Calculated properties

According to DFT-r2SCAN, a P vacancy decorated with H near the Al2O3 on In-terminated InP(001) interface (d = 2.0 Å into InP, measured from interface 1 (Al2O3 on the upper, cation-terminated (001) face of InP)) (remark: one site in one model; one charge is only metastable; the passivant doesn't stay bonded at the defect; includes a wider rearrangement of the stack; its depth differs with its charge; the same calculation in HSE06 missed its lab check) has a thermodynamic charge-state transition energy (+2/+1) from the valence band top of InP of 1.16 eV.

At the HISS level, interstitial H near the interface of HfO2 on In-terminated InP(001) (0.5 Å into the amorphous HfO2 from interface 2, the lower cation-terminated (001) face of InP against HfO2, bonded to 1 H at charge +1, bonded to 1 Hf + 1 In at charge -1) (remark: one site in one model; one charge is only metastable; the defect moves or rebonds away from this site; the same calculation in HSE06 missed its lab check) shows a thermodynamic charge-state transition energy (+1/-1) from the valence band top of InP of 1.93 eV.